Calculated properties

unsupported 5-cation-layer ZrO₂ (101) slab cleaved from the tetragonal P42/nmc phase, orientation given for a 3.6 × 3.6 × 5.2 Å bulk cell, each surface carrying 4 adsorbed HF per 45 Å²; r2SCAN+rVV10 (remark: not checked against measurements); interlayer relaxation between cation layers 1 and 2 relative to the bulk (numbered from the surface, averaged over both faces) 0.4 %; interlayer relaxation between cation layers 2 and 3 relative to the bulk (numbered from the surface, averaged over both faces) 0.4 %
slab model of the orthorhombic Pca21 HfO₂ (111) surface (free-standing, 5 cation layers), polar c axis, coverage of 1 NH₃ per 45 Å² on each face; r2SCAN+rVV10 (remark: not checked against measurements); percentage change from bulk in the separation of cation layers 1 and 2 (labelled from the positively polarised face) -0.2 %; percentage change from bulk in the separation of cation layers 2 and 3 (labelled from the positively polarised face) 0.7 %; percentage change from bulk in the separation of cation layers 3 and 4 (labelled from the positively polarised face) 0.8 %; percentage change from bulk in the separation of cation layers 4 and 5 (labelled from the positively polarised face) 0.3 %
isolated slab with 8 metal-atom layers built from bulk P21/c Hf₀.₅Zr₀.₅O₂ in the (011) orientation, layer-by-layer Hf/Zr alternation, 1 O-to-NH substitution(s) per surface in a 38 Å² cell; r2SCAN+rVV10 (remark: not checked against measurements; sensitive to the arrangement of H); relative change in interlayer spacing from the bulk value for cation layers 1 and 2 (layer 1 at the face with the higher vacuum level) -15.5 %; relative change in interlayer spacing from the bulk value for cation layers 2 and 3 (layer 1 at the face with the higher vacuum level) 5.1 %; relative change in interlayer spacing from the bulk value for cation layers 3 and 4 (layer 1 at the face with the higher vacuum level) -2.6 %; relative change in interlayer spacing from the bulk value for cation layers 4 and 5 (layer 1 at the face with the higher vacuum level) 1.2 %; relative change in interlayer spacing from the bulk value for cation layers 5 and 6 (layer 1 at the face with the higher vacuum level) -2.7 %; relative change in interlayer spacing from the bulk value for cation layers 6 and 7 (layer 1 at the face with the higher vacuum level) 4.4 %